DFT results

LiAlSeS (Cc) was studied in r²SCAN, where its enthalpy of formation equals -1.4 eV per atom.
Within r2SCAN+rVV10, LaYBi (I4/mmm) is found to have a ħω_p (intraband, unscreened) of 3.30 eV, an unscreened plasma energy (minimum over polarisation directions) of 1.87 eV, a ħω of the lowest plasmon of 12.30 eV, a solar absorptance of an opaque sample of 50 %, a luminous transmittance T_lum for a 10 nm thin film of 34 % and a spectral width of the indefinite-permittivity range of 0.00 eV.